Simulation summary

Calculations on hexagonal Pt<sub>3</sub>Ge (space group #194) with MS-PBEl (remark: doubtful: it includes the strain energy of another functional's geometry) yield a formation energy per atom of -0.15 eV atom⁻¹.

Calculations on Si5Sn (space group Cmmm) with MACE-MPA-0 (machine-learned potential) (remark: doubtful: it relaxed to a cell whose proportions differ from the given one's by over 8%) yield a formation energy per atom of 0.50 eV atom⁻¹.

With MS2, we obtain for rhombohedral Sr<sub>2</sub>CoAl (space group #160) (remark: doubtful: it includes the strain energy of another functional's geometry) a formation energy per atom of 0.07 eV atom⁻¹.

With GAM, we obtain for pyrochlore In<sub>2</sub>Ge<sub>2</sub>O<sub>7</sub> (remark: doubtful: it includes the strain energy of another functional's geometry) a formation energy per atom of -1.42 eV atom⁻¹.

Calculations on Sr2TiSnO6 (space group Pmm2) with RPA@r2SCAN yield a formation energy per atom of -2.95 eV atom⁻¹.

Calculations on trigonal Au<sub>2</sub>SnP<sub>2</sub> (space group #164) with MS-B86bl (remark: doubtful: it includes the strain energy of another functional's geometry) yield a formation energy per atom of 0.18 eV atom⁻¹.

With MACE-MPA-0+D3(BJ) (machine-learned potential), we obtain for trigonal SrRuTeO<sub>6</sub> (space group #162) a formation energy per atom of -1.64 eV atom⁻¹.

With DFT (PBEsol), we obtain for PbZn5Se6 (space group P3m1) a formation energy per atom of -0.57 eV atom⁻¹.

With DFT (PBEsol), we obtain for monoclinic Hf<sub>8</sub>Co<sub>4</sub>As<sub>3</sub>P (space group #8) a formation energy per atom of -0.84 eV atom⁻¹.

With RPA@r2SCAN, we obtain for 1T-PtS<sub>2</sub> a formation energy per atom of -0.46 eV atom⁻¹. Measurements on it find a formation enthalpy of -26.4 kcal/mol (298 K).

With r2SCAN+rVV10, we obtain for tetragonal Ni<sub>2</sub>AgCu<sub>3</sub> (space group #123) a formation energy per atom of 0.12 eV atom⁻¹.

Calculations on BaSrBi2O6 (space group Cm) with LAK (remark: doubtful: it includes the strain energy of another functional's geometry) yield a formation energy per atom of -2.01 eV atom⁻¹.

With DFT (PBEsol), we obtain for tetragonal ScRu<sub>2</sub>GeSi (space group #107) a formation energy per atom of -0.67 eV atom⁻¹.

Calculations on trigonal HfNb<sub>3</sub>C<sub>2</sub>P<sub>2</sub> (space group #156) with r2SCAN+rVV10+SOC yield a formation energy per atom of -1.04 eV atom⁻¹.

With RPA@r2SCAN, we obtain for orthorhombic CdSiO<sub>3</sub> (space group #51) a formation energy per atom of -2.19 eV atom⁻¹. In the lab, CdSiO3 (phase not stated) shows a formation enthalpy of -2.3509 eV/atom (298 K).

With HSE06 hybrid DFT, we obtain for orthorhombic BeCd<sub>3</sub>SeTe<sub>3</sub> (space group #38) a formation energy per atom of -0.57 eV atom⁻¹.

With revTPSS, we obtain for CoNi3Cu4 (space group P4mm) (remark: doubtful: it includes the strain energy of another functional's geometry) a formation energy per atom of 0.04 eV atom⁻¹.

Calculations on hexagonal Hf<sub>3</sub>Rh<sub>2</sub>CoAl<sub>3</sub> (space group #189) with DFT-LDA (remark: doubtful: it includes the strain energy of another functional's geometry) yield a formation energy per atom of -0.77 eV atom⁻¹.

Calculations on cubic MoMnAs (space group #215) with PET-OMat-S (machine-learned potential) yield a formation energy per atom of 0.03 eV atom⁻¹.

With DFT-LDA, we obtain for orthorhombic TaRhCoPt (space group #47) a formation energy per atom of -0.57 eV atom⁻¹.

With rSCAN, we obtain for 1T-TiS2 (space group P-3m1) (remark: doubtful: it includes the strain energy of another functional's geometry) a formation energy per atom of -1.52 eV atom⁻¹. Experiment gives TiS2 (P-3m1) a formation enthalpy of -407.1 kJ/mol (A (low-temperature solid), 298 K).

Calculations on monoclinic TiW<sub>2</sub>TaC<sub>4</sub> (space group #12) with MACE-MPA-0 (machine-learned potential) yield a formation energy per atom of -0.35 eV atom⁻¹.

With DFT-LDA, we obtain for WFeIr6 (space group P4/mmm) (remark: doubtful: it includes the strain energy of another functional's geometry) a formation energy per atom of -0.21 eV atom⁻¹.

Calculations on tetragonal Cu<sub>3</sub>AgGa<sub>5</sub> (space group #119) with PET-OMAD-S (machine-learned potential) yield a formation energy per atom of -0.05 eV atom⁻¹.

Calculations on trigonal In<sub>4</sub>NP<sub>2</sub>As (space group #156) with PET-OMAD-S (machine-learned potential) yield a formation energy per atom of -0.02 eV atom⁻¹.

With DFT-LDA, we obtain for orthorhombic Ni<sub>3</sub>Pd<sub>3</sub>Ga<sub>2</sub> (space group #47) (remark: doubtful: it includes the strain energy of another functional's geometry) a formation energy per atom of -0.37 eV atom⁻¹.

With SG4, we obtain for trigonal Cd<sub>4</sub>HgZnTe<sub>6</sub> (space group #156) a formation energy per atom of -0.29 eV atom⁻¹.

Calculations on tetragonal Hf<sub>4</sub>NiAs (space group #124) with HSE06 hybrid DFT yield a formation energy per atom of -0.58 eV atom⁻¹.

With r2SCAN meta-GGA, we obtain for Cu2HgSiSeS2Te (space group Cm) a formation energy per atom of -0.35 eV atom⁻¹.

Calculations on cubic Zr<sub>3</sub>TiSe<sub>8</sub> (space group #215) with r2SCAN-L yield a formation energy per atom of -1.15 eV atom⁻¹.

With rVV10, we obtain for Hf2Zr4CoSn2 (space group Amm2) (remark: doubtful: it includes the strain energy of another functional's geometry) a formation energy per atom of -0.34 eV atom⁻¹.

With DFT (PBEsol), we obtain for orthorhombic BaAsF (space group #63) a formation energy per atom of -2.37 eV atom⁻¹.